First-principles data

compound	case	theory	quadrupole coupling eQVzz/h of ²⁷Al [MHz]	net spin on the atom (in its Voronoi cell) [electrons]
corundum (Al2O3)	beryllium incorporated on the aluminum sublattice, charge +2, spin 3/2, about C3 symmetry, nucleus: Al with 6 O at 1.83 to 2.00 Å, 2.0 Å from the atom with the most spin	r2SCAN on HSE06 geometries	5.86	-0.016
wurtzite AlN	lithium incorporated on the aluminum sublattice neighboring gallium incorporated on the aluminum sublattice, charge -1, spin 1/2, about Cs symmetry, nucleus: Al with 4 N at 1.87 to 1.91 Å, 1.88 Å from the atom with the most spin, mean of 2 alike	PBEsol on HSE06 geometries	5.22	0.000